With GGA-PBEsol, we obtain for MoPt2-type Pt₂W(010) (9.9 Å thick) a theoretical band gap of 0.00 eV.